First-principles data

Cd3SSe2 [Cc]
functional: WC
remark: doubtful: it includes the strain energy of another functional's geometry
formation energy from the elements: -0.57 eV atom⁻¹

AuPd2Sn4 [R-3m]
functional: PET-OMat-S (machine-learned potential)
formation energy from the elements: -0.38 eV atom⁻¹

Al2Ni10SSe3 [Amm2]
functional: r²SCAN+rVV10
formation energy from the elements: -0.46 eV atom⁻¹

Cl6Cs2Os [Fm-3m]
functional: DFT-LDA
remark: doubtful: it includes the strain energy of another functional's geometry
formation energy from the elements: -1.42 eV atom⁻¹

Cd6MgZnS6Se2 [Fmm2]
functional: PET-OMAD-S (machine-learned potential)
formation energy from the elements: -0.73 eV atom⁻¹

IrRh2Co5 [I4/mmm]
functional: GGA-PBEsol
formation energy from the elements: 0.06 eV atom⁻¹

CdIn2Sn6 [Immm]
functional: GGA-PBEsol
formation energy from the elements: 0.02 eV atom⁻¹

Ag2AuCu3In4Sn2 [Fmm2]
functional: PET-OMAD-S (machine-learned potential)
formation energy from the elements: -0.01 eV atom⁻¹

Al3SbAs2 [Cmcm]
functional: HSE
remark: doubtful: it includes the strain energy of another functional's geometry
formation energy from the elements: -0.21 eV atom⁻¹

Ni3Sc2Si [P6_3/mmc]
functional: r²SCAN
formation energy from the elements: -0.75 eV atom⁻¹

In12SSe3 [R-3m]
functional: r²SCAN+rVV10
remark: doubtful: it includes the strain energy of another functional's geometry
formation energy from the elements: -0.28 eV atom⁻¹

Cd4SSe4Zn [R3m]
functional: r²SCAN+D3(BJ)
remark: doubtful: it includes the strain energy of another functional's geometry
formation energy from the elements: -0.76 eV atom⁻¹

Au4BiIn [Cmcm]
functional: HSE
remark: doubtful: it relaxed to a cell whose proportions differ from the given one's by over 8%
formation energy from the elements: -0.04 eV atom⁻¹

NbPt8 [I4/mmm]
functional: GGA-PBEsol
formation energy from the elements: -0.40 eV atom⁻¹

Sc2AsPS8 [P1]
functional: PET-OMAD-S+D3(BJ) (machine-learned potential)
formation energy from the elements: -0.98 eV atom⁻¹

irarsite (AsIrS) [P2_13]
functional: HSE
formation energy from the elements: -0.79 eV atom⁻¹

InLa6Pb2 [P-62m]
functional: PET-OMAD-S (machine-learned potential)
formation energy from the elements: -0.43 eV atom⁻¹

Co6CuTi5 [Immm]
functional: GGA-PBEsol
formation energy from the elements: -0.37 eV atom⁻¹

CsHg2Se4Tl [I222]
functional: PET-MAD-S 1.6+D3(BJ) (machine-learned potential)
formation energy from the elements: -0.55 eV atom⁻¹

C4SiTaZr2 [P3m1]
functional: r²SCAN+rVV10
formation energy from the elements: -0.17 eV atom⁻¹

PdPt4Ru [P4/mmm]
functional: rev-vdW-DF2
remark: doubtful: it includes the strain energy of another functional's geometry
formation energy from the elements: -0.02 eV atom⁻¹

AlLaZn [C2/m]
functional: r²SCAN+SOC
remark: doubtful: it includes the strain energy of another functional's geometry
formation energy from the elements: -0.48 eV atom⁻¹

AgInSe2 [R-3m]
functional: DFT-LDA
remark: doubtful: it includes the strain energy of another functional's geometry
formation energy from the elements: -0.29 eV atom⁻¹
measured: AgInSe2 (I-42d): formation enthalpy = -241.8 kJ/mol

NiPb3Sr [I4mm]
functional: OFR2
remark: doubtful: it includes the strain energy of another functional's geometry
formation energy from the elements: -0.28 eV atom⁻¹

TaNbCo2 [P21/m]
functional: OFR2
remark: doubtful: it includes the strain energy of another functional's geometry
formation energy from the elements: -0.20 eV atom⁻¹

HfTi2O [Cmmm]
functional: HSE
remark: doubtful: it includes the strain energy of another functional's geometry
formation energy from the elements: -1.50 eV atom⁻¹

BeSTeZn [Cm]
functional: r²SCAN
remark: doubtful: it includes the strain energy of another functional's geometry
formation energy from the elements: -0.72 eV atom⁻¹

TaRu5Si4 [P4/mmm]
functional: GGA-PBEsol
formation energy from the elements: -0.66 eV atom⁻¹

Be2GeSiAs3P [P1]
functional: vdW-DF-cx
remark: doubtful: it includes the strain energy of another functional's geometry
formation energy from the elements: -0.22 eV atom⁻¹

Al4Co2NiRh [R-3m]
functional: optB86b-vdW
formation energy from the elements: -0.71 eV atom⁻¹

Ba3Fe2O9Ru [P-3m1]
functional: GGA-PBEsol
formation energy from the elements: -1.98 eV atom⁻¹

GaNiSc2 [P4/mmm]
functional: GGA-PBEsol
formation energy from the elements: -0.59 eV atom⁻¹